Simulation summary

Ba2Pt2Sb (space group C2/c)
functional: r2SCAN+rVV10
CIELAB lightness L*: 72
a* (CIELAB colour): 4
CIELAB b*: 3
C*: 5

BaRhIrZn (space group R3m)
functional: r2SCAN
CIELAB lightness L*: 75
a* (CIELAB colour): -1
CIELAB b*: 1
C*: 2

ScZr2In (space group P4/mmm)
functional: r2SCAN
CIELAB lightness L*: 80
a* (CIELAB colour): 5
CIELAB b*: 6
C*: 8

YCuSi (space group I4_1md)
functional: r2SCAN
CIELAB lightness L*: 72
a* (CIELAB colour): 6
CIELAB b*: 25
C*: 26

CaZrCu2 (space group P4/mmm)
functional: r2SCAN
CIELAB lightness L*: 75
a* (CIELAB colour): 2
CIELAB b*: 8
C*: 8

Ba2Au4In3Ge (space group P-4m2)
functional: r2SCAN
CIELAB lightness L*: 84
a* (CIELAB colour): 0.00
CIELAB b*: 6
C*: 6

Hg2GaCl (space group P21/m)
functional: r2SCAN+rVV10
CIELAB lightness L*: 75
a* (CIELAB colour): -3
CIELAB b*: -8
C*: 9

Ba2Pd6AuBi (space group R-3)
functional: r2SCAN
CIELAB lightness L*: 77
a* (CIELAB colour): -2
CIELAB b*: 4
C*: 4

Ti4Ir5Al (space group P4/mmm)
functional: r2SCAN
CIELAB lightness L*: 73
a* (CIELAB colour): -1
CIELAB b*: -6
C*: 6

Cu3ZnSi (space group R-3m)
functional: r2SCAN
CIELAB lightness L*: 86
a* (CIELAB colour): 3
CIELAB b*: 5
C*: 6

Ca8Au2Sn (space group C2/m)
functional: r2SCAN
CIELAB lightness L*: 79
a* (CIELAB colour): 5
CIELAB b*: 4
C*: 6

Ti4AlGe7 (space group I-4m2)
functional: r2SCAN
CIELAB lightness L*: 79
a* (CIELAB colour): -1
CIELAB b*: 1
C*: 1